Si vacancy close to the SiO₂/strained Si₀.₇₅Ge₀.₂₅(001) interface (in-plane lattice constant of Si), 3.3 Å into Si₀.₇₅Ge₀.₂₅ from interface no. 2, site having 1 Ge and 3 Si atoms as bonding partners
functional: hybrid DFT (HSE06)
remark: one site in one model; one charge is only metastable; a nearby site is lower; a lower state of another sort isn't counted; not converged with the cell's size; this method missed its lab check
vertical charge transition level above the Si₀.₇₅Ge₀.₂₅ VBM (charge +1 → 0): 0.08 eV
reorganization energy in the final charge state, q = +1 → 0: 0.38 eV
total mass-weighted displacement, +1/0: 8.1 amu^½ Å